{"formula": "gaseous Al(OEt)2", "case": "name: diethoxoaluminium", "xc": "ωB97M-V//ωB97X-D3(BJ)", "aluminum 3s content of the orbital containing the added electron in the relaxed negative ion [%]": 50, "aluminum 3p content of the orbital containing the added electron in the relaxed negative ion [%]": 28, "oxygen 2p content of the orbital containing the added electron in the relaxed negative ion [%]": 10, "contribution from outside the free atoms' occupied shells to the extra electron's orbital in the optimised anion [%]": 5, "excess-electron orbital RMS radius (optimised anion) [Å]": 1.9}
{"formula": "gaseous AlMe(OSiH3)", "case": "name: methyl(siloxo)aluminium", "xc": "ωB97M-V//ωB97X-D3(BJ)", "aluminum 3s content of the orbital containing the added electron in the relaxed negative ion [%]": 38, "aluminum 3p content of the orbital containing the added electron in the relaxed negative ion [%]": 33, "carbon 2p content of the orbital containing the added electron in the relaxed negative ion [%]": 12, "contribution from outside the free atoms' occupied shells to the extra electron's orbital in the optimised anion [%]": 6, "excess-electron orbital RMS radius (optimised anion) [Å]": 2.1}
{"formula": "gaseous AlCl(SH)", "case": "name: chloro(sulfanyl)aluminium", "xc": "ωB97M-V//ωB97X-D3(BJ)", "aluminum 3s content of the orbital containing the added electron in the relaxed negative ion [%]": 47, "aluminum 3p content of the orbital containing the added electron in the relaxed negative ion [%]": 20, "sulfur 3p content of the orbital containing the added electron in the relaxed negative ion [%]": 18, "chlorine 3p content of the orbital containing the added electron in the relaxed negative ion [%]": 9, "contribution from outside the free atoms' occupied shells to the extra electron's orbital in the optimised anion [%]": 6, "excess-electron orbital RMS radius (optimised anion) [Å]": 2.1}
{"formula": "gaseous AlCl2(NH2)", "case": "name: amidodichloroaluminium", "xc": "ωB97M-V//ωB97X-D3(BJ)", "aluminum 3s content of the orbital containing the added electron in the relaxed negative ion [%]": 35, "aluminum 3p content of the orbital containing the added electron in the relaxed negative ion [%]": 30, "chlorine 3p content of the orbital containing the added electron in the relaxed negative ion [%]": 15, "contribution from outside the free atoms' occupied shells to the extra electron's orbital in the optimised anion [%]": 11, "excess-electron orbital RMS radius (optimised anion) [Å]": 2.1}